At the r²SCAN level, a neutral O vacancy defect (VO) (site 1 of 3) in melilite-type Sr2MnGe2O7 (periodic cell with 48 atoms) shows a net spin moment of the cell of 20 μB and a largest spin moment on one atom of 4.199 μB. At the r²SCAN+D3(BJ)-ATM level, a Rh substitutional on Si (RhSi) in Si2CN4 (Aea2, no. 41) (with 12.5% rhodium) shows a net spin moment of the cell of 1 μB and a largest spin moment on one atom of 0.348 μB. According to GGA-PBEsol, a Bi substitutional on S (BiS) (site 2 of 3) in alpha′-digallium trisulfide (Cc, no. 9) (1/18 substitution) (remark: doubtful) has a net spin moment of the cell of 0.333 μB and a largest spin moment on one atom of 0.089 μB. At the BEEF-vdW level, an Al substitutional on Pb (AlPb) in PbGeI4 (C2/m, no. 12) (with 25% aluminum) shows a net spin moment of the cell of 0.998 μB and a largest spin moment on one atom of 0.231 μB. At the r²SCAN+rVV10 level, Ru substituting for Si in epsilon-FeSi (P213) (1 in 16) (remark: doubtful: the moment doesn't fit the electron count, so bands are partly filled on this k-mesh) shows a net spin moment of the cell of 22.51 μB and a largest spin moment on one atom of 2.332 μB. According to GGA-PBEsol, an In substitutional on Sr (InSr) in scheelite-type strontium molybdate(VI) (1/4 substitution) (remark: doubtful: it relaxed to a cell whose proportions differ from the given one's by over 8%) has a net spin moment of the cell of 0.954 μB and a largest spin moment on one atom of 0.352 μB. According to r²SCAN, a Br substitutional on O (BrO) (site 4 of 5) in α-strontium metasilicate (1/18 substitution) has a net spin moment of the cell of 1 μB and a largest spin moment on one atom of 0.124 μB. According to PBEsol+D3(BJ), a Si substitutional on Sb (SiSb) in K4Cu2SbBi (Amm2, no. 38) (1/4 substitution) (remark: doubtful: the moment doesn't fit the electron count, so bands are partly filled on this k-mesh) has a net spin moment of the cell of 0.833 μB and a largest spin moment on one atom of 0.331 μB. At the rev-vdW-DF2 level, a Sn substitutional on Sb (SnSb) (site 1 of 4) in Al7P2AsSb4 (R3m, no. 160) (1/16 substitution) (remark: doubtful) shows a net spin moment of the cell of 0.473 μB and a largest spin moment on one atom of 0.123 μB. According to rVV10, a neutral Mo-on-Se antisite (site 2 of 2) in W3MoS4Se2Te2 (P3m1) (36-atom cell) (remark: doubtful: the moment doesn't fit the electron count, so bands are partly filled on this k-mesh) has a net spin moment of the cell of 1.827 μB and a largest spin moment on one atom of 1.238 μB. At the GGA-PBEsol level, a neutral Al vacancy defect (VAl) (site 1 of 2) in ordered In0.2Al0.8N (Imm2, no. 44) (periodic cell with 50 atoms) shows a net spin moment of the cell of 3 μB and a largest spin moment on one atom of 0.477 μB. At the GGA-PBEsol level, a Sn substitutional on Bi (SnBi) in Ca2BiSbO6 (R3, no. 146) (1/4 substitution) shows a net spin moment of the cell of 1 μB and a largest spin moment on one atom of 0.167 μB.